Relaxed structures from a DFT study of Re on Si's site at the Frank partial of interstitial type in Si (Fd-3m)

They can include metastable forms and reference structures, such as a clean host or a free molecule. Learned potentials proposed many of the starting structures, and made any amorphous part.

The defect in the dipole's cell (ReSi623, net moment 1 μB), relaxed in r2SCAN:
624
Lattice="20.0514 -20.3168 -0.0005 20.2121 20.3168 -0.0013 0 0 15.3992" pbc="T T T"
Si 25.362 -12.379 0.021
Si 18.635 -9.786 0.02
Si 14.113 -9.183 0.007
Si 20.886 -9.022 0.04
Si 14.131 -6.787 0.044
Si 25.558 6.785 0.042
Si 18.794 9.033 0.039
Si 25.578 9.177 0.003
Si 21.045 9.776 0.018
Si 14.346 12.424 0.003
Si 16.615 13.007 0.003
Si 25.378 -10.033 0.058
Si 27.664 -9.492 0.1
Si 27.662 -7.106 0.115
Si 20.913 -6.668 0.079
Si 29.928 -6.504 0.118
Si 23.193 -5.971 0.098
Si 16.364 -5.907 0.068
Si 23.234 -3.593 0.137
Si 16.377 -3.524 0.118
Si 11.799 -2.817 0.121
Si 18.653 -2.739 0.127
Si 21.029 2.754 0.127
Si 27.892 2.821 0.116
Si 23.307 3.534 0.116
Si 16.447 3.612 0.139
Si 23.323 5.914 0.066
Si 16.491 5.99 0.098
Si 9.778 6.577 0.131
Si 18.769 6.68 0.078
Si 12.041 7.162 0.118
Si 12.038 9.549 0.099
Si 14.322 10.077 0.054
Si 29.945 -4.098 0.168
Si 25.519 -2.879 0.161
Si 18.702 -0.365 0.191
Si 20.975 0.381 0.19
Si 14.162 2.901 0.167
Si 9.76 4.177 0.177
Si 25.503 -0.46 0.276
Si 14.172 0.477 0.279
Si 11.913 -0.294 0.425
Si 27.759 0.316 0.416
Si 8.308 -1.341 1.476
Si 31.503 1.269 1.467
Re 33.598 -2.194 1.636
Si 6.02 -1.134 1.603
Si 33.66 0.35 1.578
Si 5.96 1.128 1.66
Si 3.852 1.962 1.744
Si 37.817 1.962 1.741
Si 22.099 18.351 1.736
Si 19.756 -19.146 1.758
Si 17.571 -16.017 1.841
Si 6.389 -4.771 1.842
Si 8.507 -3.639 1.84
Si 35.901 -1.765 1.817
Si 31.25 3.576 1.829
Si 33.313 4.753 1.839
Si 22.134 16.01 1.837
Si 19.954 19.162 1.757
Si 24.125 -16.054 1.872
Si 19.76 -15.209 1.858
Si 13.087 -13.237 1.87
Si 26.45 -13.236 1.945
Si 19.753 -12.881 1.9
Si 15.26 -12.256 1.889
Si 21.987 -12.143 1.921
Si 15.272 -9.895 1.927
Si 10.811 -9.592 1.892
Si 17.495 -9.032 1.947
Si 10.858 -7.21 1.889
Si 33.328 -4.718 1.869
Si 35.66 -4.072 1.866
Si 6.369 4.752 1.899
Si 28.84 7.196 1.887
Si 22.192 9.034 1.946
Si 28.888 9.577 1.891
Si 24.421 9.888 1.924
Si 17.705 12.175 1.919
Si 24.432 12.246 1.887
Si 19.943 12.89 1.897
Si 26.616 13.219 1.867
Si 13.279 13.267 1.938
Si 19.938 15.219 1.855
Si 28.751 -10.408 2.028
Si 22.009 -9.808 1.961
Si 24.286 -9.172 1.985
Si 31.011 -7.436 2.031
Si 24.308 -6.809 2.019
Si 17.514 -6.667 1.988
Si 26.589 -6.179 2.043
Si 12.976 -6.042 1.972
Si 19.774 -5.886 2.006
Si 12.966 -3.601 2.036
Si 19.805 -3.521 2.048
Si 15.224 -2.738 2.05
Si 24.462 2.751 2.048
Si 19.876 3.536 2.048
Si 26.725 3.605 2.032
Si 19.91 5.901 2.006
Si 26.715 6.042 1.969
Si 13.106 6.222 2.045
Si 22.173 6.673 1.987
Si 15.385 6.841 2.019
Si 8.702 7.522 2.04
Si 15.408 9.207 1.981
Si 17.682 9.837 1.96
Si 10.967 10.487 2.026
Si 26.621 -3.772 2.077
Si 28.898 -3.103 2.121
Si 22.091 -2.786 2.065
Si 22.113 -0.408 2.122
Si 17.564 0.425 2.123
Si 17.589 2.803 2.066
Si 10.792 3.165 2.137
Si 13.069 3.811 2.082
Si 15.3 -0.34 2.176
Si 24.376 0.355 2.174
Si 28.808 -0.677 2.419
Si 10.878 0.723 2.425
Si 8.831 -0.069 3.339
Si 30.822 0.145 3.373
Si 34.583 1.687 3.413
Si 5.045 -1.926 3.55
Si 32.556 -1.427 3.585
Si 7.16 1.6 3.58
Si 20.767 -18.341 3.686
Si 2.891 -1.156 3.653
Si 36.928 -1.099 3.743
Si 2.853 1.158 3.668
Si 36.809 1.19 3.672
Si 34.488 4.029 3.698
Si 18.983 18.345 3.7
Si 20.838 -15.999 3.779
Si 16.425 -15.309 3.761
Si 23.054 -15.256 3.8
Si 16.406 -12.97 3.807
Si 23.084 -12.941 3.842
Si 18.622 -12.133 3.826
Si 11.956 -10.257 3.817
Si 9.709 -6.552 3.804
Si 5.186 -4.217 3.757
Si 9.73 -4.159 3.788
Si 32.297 -3.748 3.762
Si 7.449 3.888 3.821
Si 29.991 4.122 3.767
Si 29.993 6.52 3.791
Si 32.123 7.691 3.792
Si 27.741 10.24 3.815
Si 21.052 12.116 3.826
Si 27.786 12.605 3.796
Si 23.265 12.922 3.809
Si 16.617 13 3.832
Si 23.229 15.243 3.767
Si 16.621 15.323 3.787
Si 18.858 16.014 3.774
Si 25.365 -12.376 3.87
Si 25.383 -10.029 3.906
Si 18.636 -9.784 3.868
Si 27.67 -9.486 3.949
Si 14.113 -9.182 3.852
Si 20.886 -9.021 3.888
Si 14.132 -6.786 3.892
Si 20.914 -6.667 3.927
Si 23.193 -5.97 3.947
Si 16.364 -5.907 3.916
Si 23.323 5.914 3.915
Si 16.491 5.99 3.947
Si 18.769 6.68 3.927
Si 25.559 6.785 3.89
Si 18.794 9.032 3.887
Si 25.578 9.177 3.852
Si 12.038 9.549 3.948
Si 21.045 9.776 3.867
Si 14.322 10.072 3.905
Si 14.348 12.418 3.876
Si 27.673 -7.096 3.963
Si 29.943 -6.491 3.974
Si 29.971 -4.079 3.996
Si 23.236 -3.593 3.986
Si 16.377 -3.524 3.967
Si 25.521 -2.877 4.013
Si 11.799 -2.817 3.97
Si 18.654 -2.739 3.977
Si 18.702 -0.365 4.041
Si 20.975 0.381 4.04
Si 21.029 2.755 3.976
Si 27.896 2.822 3.965
Si 14.162 2.901 4.017
Si 23.307 3.534 3.965
Si 16.447 3.612 3.988
Si 9.76 4.176 4.027
Si 9.778 6.577 3.98
Si 12.041 7.162 3.966
Si 25.504 -0.457 4.126
Si 14.171 0.476 4.129
Si 11.913 -0.294 4.275
Si 27.76 0.316 4.27
Si 8.308 -1.342 5.327
Si 33.694 1.137 5.449
Si 31.399 1.378 5.351
Si 6.02 -1.136 5.454
Si 5.961 1.127 5.511
Si 19.747 -19.144 5.602
Si 35.841 -1.926 5.606
Si 33.717 -1.119 5.567
Si 3.852 1.96 5.594
Si 37.814 1.998 5.603
Si 22.112 18.353 5.596
Si 19.969 19.162 5.622
Si 24.123 -16.056 5.722
Si 17.561 -15.987 5.693
Si 19.757 -15.202 5.706
Si 13.096 -13.259 5.697
Si 19.755 -12.873 5.748
Si 15.263 -12.253 5.733
Si 10.811 -9.593 5.74
Si 10.857 -7.211 5.738
Si 6.39 -4.771 5.691
Si 33.346 -4.684 5.701
Si 35.64 -4.223 5.731
Si 8.508 -3.641 5.691
Si 31.189 3.663 5.703
Si 6.366 4.748 5.749
Si 33.335 4.72 5.652
Si 28.845 7.191 5.726
Si 28.889 9.573 5.735
Si 24.432 12.246 5.737
Si 19.943 12.889 5.748
Si 26.616 13.219 5.716
Si 19.937 15.219 5.703
Si 22.134 16.011 5.686
Si 26.445 -13.241 5.794
Si 21.989 -12.141 5.769
Si 15.272 -9.893 5.772
Si 22.01 -9.806 5.81
Si 24.286 -9.173 5.833
Si 17.497 -9.029 5.795
Si 17.515 -6.665 5.836
Si 12.976 -6.042 5.82
Si 26.716 6.044 5.817
Si 22.173 6.673 5.836
Si 22.192 9.035 5.795
Si 15.409 9.205 5.833
Si 17.682 9.839 5.805
Si 24.422 9.888 5.774
Si 17.704 12.178 5.762
Si 13.253 13.3 5.781
Si 28.743 -10.419 5.877
Si 31.005 -7.46 5.881
Si 24.307 -6.81 5.867
Si 26.587 -6.184 5.892
Si 19.775 -5.884 5.855
Si 26.625 -3.779 5.924
Si 12.966 -3.602 5.885
Si 19.807 -3.519 5.897
Si 22.093 -2.784 5.915
Si 15.224 -2.739 5.899
Si 17.589 2.805 5.916
Si 24.463 2.752 5.896
Si 19.876 3.536 5.897
Si 26.726 3.609 5.878
Si 13.069 3.811 5.932
Si 19.91 5.901 5.855
Si 13.105 6.222 5.894
Si 15.385 6.84 5.869
Si 8.696 7.515 5.889
Si 10.957 10.472 5.875
Si 28.904 -3.124 5.969
Si 22.114 -0.407 5.972
Si 15.299 -0.34 6.026
Si 17.563 0.426 5.973
Si 24.378 0.357 6.024
Si 10.792 3.164 5.986
Si 28.807 -0.694 6.267
Si 10.878 0.722 6.275
Si 8.831 -0.069 7.189
Si 30.853 0.091 7.191
Si 5.05 -1.928 7.405
Si 7.159 1.599 7.431
Si 34.671 1.937 7.396
Si 20.762 -18.343 7.533
Si 32.509 -1.58 7.466
Si 2.898 -1.156 7.512
Si 36.849 -1.142 7.531
Si 2.851 1.157 7.517
Si 36.821 1.169 7.511
Si 18.936 18.356 7.539
Si 20.832 -16.001 7.627
Si 23.049 -15.26 7.649
Si 16.466 -15.229 7.623
Si 5.187 -4.219 7.607
Si 9.731 -4.162 7.639
Si 32.241 -3.864 7.642
Si 29.957 4.169 7.642
Si 34.514 4.222 7.602
Si 32.133 7.681 7.632
Si 27.787 12.603 7.644
Si 23.229 15.243 7.616
Si 18.869 16.016 7.627
Si 16.429 -12.91 7.661
Si 23.078 -12.946 7.692
Si 25.357 -12.386 7.72
Si 18.643 -12.102 7.678
Si 11.961 -10.265 7.659
Si 18.648 -9.762 7.718
Si 14.115 -9.182 7.7
Si 20.896 -9.009 7.738
Si 14.132 -6.787 7.741
Si 9.712 -6.557 7.655
Si 7.447 3.886 7.671
Si 29.983 6.552 7.653
Si 25.559 6.787 7.739
Si 18.793 9.034 7.735
Si 25.578 9.178 7.701
Si 21.045 9.775 7.717
Si 27.743 10.238 7.662
Si 21.052 12.115 7.677
Si 14.335 12.422 7.708
Si 23.265 12.921 7.659
Si 16.617 12.97 7.691
Si 16.652 15.281 7.653
Si 25.371 -10.042 7.756
Si 27.654 -9.508 7.799
Si 27.65 -7.126 7.813
Si 20.919 -6.658 7.777
Si 29.912 -6.54 7.822
Si 23.198 -5.965 7.796
Si 16.364 -5.907 7.766
Si 23.24 -3.589 7.835
Si 16.377 -3.524 7.817
Si 11.8 -2.818 7.821
Si 18.654 -2.739 7.826
Si 21.028 2.756 7.826
Si 27.887 2.83 7.817
Si 23.307 3.535 7.813
Si 16.447 3.613 7.839
Si 23.323 5.916 7.764
Si 16.49 5.992 7.799
Si 9.776 6.574 7.829
Si 18.768 6.681 7.776
Si 12.039 7.159 7.816
Si 12.036 9.544 7.797
Si 14.319 10.077 7.751
Si 29.929 -4.145 7.859
Si 25.527 -2.876 7.86
Si 18.701 -0.364 7.89
Si 20.974 0.383 7.889
Si 14.162 2.902 7.866
Si 9.758 4.175 7.876
Si 25.51 -0.455 7.974
Si 14.172 0.477 7.979
Si 11.913 -0.295 8.125
Si 27.769 0.316 8.117
Si 8.311 -1.342 9.178
Si 31.392 1.357 9.168
Si 6.024 -1.136 9.307
Si 33.681 1.15 9.299
Si 33.738 -1.108 9.365
Si 5.958 1.126 9.361
Si 3.848 1.958 9.444
Si 37.821 1.982 9.441
Si 22.091 18.352 9.441
Si 19.755 -19.145 9.457
Si 17.563 -15.995 9.541
Si 6.39 -4.775 9.541
Si 8.508 -3.641 9.54
Si 35.846 -1.94 9.454
Si 31.185 3.65 9.538
Si 33.309 4.769 9.54
Si 22.138 16.01 9.537
Si 19.942 19.161 9.462
Si 24.119 -16.058 9.572
Si 19.758 -15.204 9.558
Si 13.082 -13.224 9.569
Si 26.441 -13.245 9.644
Si 19.754 -12.873 9.6
Si 15.261 -12.239 9.59
Si 21.988 -12.142 9.62
Si 15.271 -9.883 9.627
Si 10.82 -9.606 9.593
Si 17.499 -9.024 9.647
Si 10.862 -7.22 9.589
Si 33.328 -4.725 9.573
Si 35.624 -4.238 9.567
Si 6.363 4.745 9.599
Si 28.836 7.212 9.586
Si 22.192 9.034 9.646
Si 28.886 9.586 9.59
Si 24.422 9.888 9.624
Si 17.705 12.165 9.62
Si 24.432 12.245 9.588
Si 19.941 12.889 9.598
Si 26.619 13.214 9.567
Si 13.249 13.27 9.636
Si 19.945 15.219 9.555
Si 28.737 -10.428 9.727
Si 22.008 -9.807 9.661
Si 24.283 -9.176 9.684
Si 30.996 -7.476 9.732
Si 24.304 -6.813 9.718
Si 17.515 -6.661 9.688
Si 26.583 -6.191 9.741
Si 12.978 -6.046 9.671
Si 19.777 -5.882 9.706
Si 12.966 -3.604 9.736
Si 19.807 -3.518 9.747
Si 15.224 -2.74 9.749
Si 24.459 2.753 9.746
Si 19.876 3.538 9.747
Si 26.719 3.613 9.73
Si 19.909 5.904 9.706
Si 26.714 6.048 9.668
Si 13.105 6.222 9.745
Si 22.174 6.673 9.686
Si 15.383 6.844 9.72
Si 8.693 7.508 9.74
Si 15.405 9.211 9.683
Si 17.682 9.83 9.66
Si 10.951 10.461 9.726
Si 26.619 -3.783 9.775
Si 28.897 -3.136 9.823
Si 22.094 -2.784 9.763
Si 22.113 -0.407 9.819
Si 17.564 0.426 9.823
Si 17.589 2.804 9.766
Si 10.792 3.165 9.836
Si 13.069 3.811 9.782
Si 15.299 -0.34 9.876
Si 24.376 0.358 9.869
Si 28.8 -0.697 10.115
Si 10.88 0.723 10.125
Si 8.833 -0.067 11.039
Si 30.849 0.092 11.023
Si 32.503 -1.585 11.247
Si 5.041 -1.928 11.251
Si 36.813 1.168 11.348
Si 7.16 1.599 11.28
Si 34.657 1.925 11.258
Si 20.762 -18.344 11.389
Si 2.886 -1.157 11.356
Si 36.836 -1.142 11.385
Si 2.85 1.157 11.37
Si 18.926 18.358 11.392
Si 20.831 -16.002 11.481
Si 23.048 -15.261 11.501
Si 16.463 -15.235 11.471
Si 16.428 -12.915 11.511
Si 23.077 -12.947 11.543
Si 18.641 -12.105 11.529
Si 11.961 -10.266 11.527
Si 9.712 -6.557 11.503
Si 5.188 -4.218 11.457
Si 9.731 -4.163 11.487
Si 32.239 -3.864 11.494
Si 7.447 3.887 11.52
Si 29.955 4.169 11.48
Si 34.511 4.212 11.46
Si 29.981 6.551 11.5
Si 32.133 7.679 11.512
Si 27.743 10.237 11.521
Si 21.052 12.115 11.526
Si 27.787 12.603 11.499
Si 23.265 12.922 11.509
Si 16.614 12.972 11.542
Si 23.231 15.243 11.468
Si 16.651 15.283 11.49
Si 18.867 16.016 11.473
Si 25.356 -12.386 11.571
Si 25.37 -10.043 11.607
Si 18.646 -9.764 11.569
Si 27.654 -9.509 11.649
Si 14.115 -9.182 11.559
Si 20.894 -9.011 11.589
Si 14.132 -6.787 11.595
Si 20.918 -6.659 11.628
Si 23.196 -5.967 11.647
Si 16.365 -5.907 11.618
Si 23.323 5.915 11.616
Si 16.49 5.992 11.647
Si 18.768 6.683 11.63
Si 25.559 6.786 11.592
Si 18.793 9.036 11.592
Si 25.579 9.178 11.553
Si 12.035 9.544 11.649
Si 21.045 9.776 11.567
Si 14.318 10.08 11.608
Si 14.332 12.427 11.571
Si 27.648 -7.127 11.663
Si 29.911 -6.541 11.672
Si 29.927 -4.145 11.715
Si 23.236 -3.59 11.685
Si 16.378 -3.524 11.668
Si 25.521 -2.878 11.709
Si 11.8 -2.818 11.67
Si 18.654 -2.739 11.677
Si 18.703 -0.365 11.74
Si 20.976 0.382 11.739
Si 21.028 2.756 11.676
Si 27.884 2.831 11.663
Si 14.162 2.902 11.716
Si 23.307 3.535 11.666
Si 16.447 3.614 11.688
Si 9.759 4.175 11.727
Si 9.776 6.574 11.68
Si 12.039 7.159 11.667
Si 25.5 -0.457 11.819
Si 14.172 0.477 11.829
Si 11.914 -0.295 11.975
Si 27.752 0.318 11.957
Si 8.309 -1.342 13.025
Si 31.394 1.377 12.992
Si 6.021 -1.135 13.152
Si 33.691 -1.139 13.176
Si 5.961 1.127 13.21
Si 33.677 1.124 13.164
Si 19.743 -19.145 13.31
Si 35.819 -1.926 13.313
Si 3.852 1.959 13.294
Si 37.81 1.99 13.276
Si 22.09 18.353 13.29
Si 19.94 19.161 13.311
Si 24.123 -16.057 13.421
Si 17.557 -15.994 13.392
Si 19.754 -15.205 13.41
Si 13.097 -13.263 13.44
Si 15.262 -12.254 13.445
Si 10.811 -9.594 13.445
Si 10.858 -7.211 13.44
Si 6.39 -4.772 13.392
Si 33.343 -4.677 13.438
Si 35.639 -4.224 13.407
Si 8.509 -3.641 13.389
Si 31.186 3.66 13.374
Si 6.366 4.748 13.449
Si 33.332 4.716 13.422
Si 28.845 7.189 13.447
Si 28.89 9.572 13.446
Si 24.432 12.245 13.437
Si 19.942 12.891 13.447
Si 26.617 13.219 13.417
Si 19.941 15.22 13.404
Si 22.135 16.012 13.387
Si 26.444 -13.242 13.495
Si 19.752 -12.876 13.451
Si 21.986 -12.143 13.472
Si 15.272 -9.894 13.481
Si 22.008 -9.808 13.512
Si 24.283 -9.176 13.535
Si 17.497 -9.03 13.499
Si 17.515 -6.666 13.539
Si 12.976 -6.043 13.522
Si 26.715 6.043 13.52
Si 22.173 6.673 13.537
Si 22.192 9.034 13.495
Si 15.408 9.207 13.532
Si 17.68 9.843 13.515
Si 24.422 9.888 13.475
Si 17.702 12.184 13.478
Si 13.247 13.306 13.494
Si 28.741 -10.421 13.578
Si 31 -7.463 13.584
Si 24.303 -6.813 13.569
Si 26.582 -6.188 13.591
Si 19.775 -5.885 13.557
Si 26.614 -3.783 13.625
Si 12.966 -3.602 13.586
Si 19.806 -3.52 13.598
Si 22.093 -2.785 13.614
Si 15.224 -2.739 13.599
Si 17.589 2.804 13.616
Si 24.461 2.751 13.597
Si 19.876 3.536 13.598
Si 26.722 3.609 13.583
Si 13.069 3.812 13.632
Si 19.91 5.901 13.556
Si 13.106 6.222 13.595
Si 15.385 6.842 13.57
Si 8.696 7.514 13.59
Si 10.955 10.47 13.577
Si 28.89 -3.127 13.67
Si 22.114 -0.407 13.671
Si 15.3 -0.34 13.726
Si 17.564 0.426 13.673
Si 24.379 0.356 13.722
Si 10.792 3.165 13.686
Si 28.772 -0.694 13.945
Si 10.879 0.723 13.974
Si 30.779 0.168 14.849
Si 8.831 -0.069 14.887
Si 5.045 -1.927 15.099
Si 32.457 -1.433 15.115
Si 7.161 1.6 15.13
Si 20.764 -18.342 15.235
Si 2.891 -1.155 15.202
Si 36.858 -1.114 15.214
Si 2.852 1.158 15.218
Si 36.809 1.184 15.19
Si 34.575 1.69 15.234
Si 18.934 18.349 15.244
Si 20.837 -16 15.327
Si 16.42 -15.312 15.331
Si 23.053 -15.257 15.349
Si 5.186 -4.217 15.307
Si 9.73 -4.159 15.338
Si 32.256 -3.772 15.347
Si 29.982 4.12 15.349
Si 27.786 12.605 15.346
Si 23.229 15.243 15.317
Si 18.863 16.015 15.324
Si 16.405 -12.972 15.363
Si 23.082 -12.943 15.393
Si 18.621 -12.134 15.38
Si 11.956 -10.26 15.369
Si 9.709 -6.552 15.354
Si 7.449 3.888 15.37
Si 34.478 4.035 15.356
Si 29.991 6.517 15.363
Si 32.123 7.688 15.351
Si 27.741 10.239 15.368
Si 21.052 12.116 15.375
Si 23.265 12.921 15.358
Si 16.629 15.331 15.357
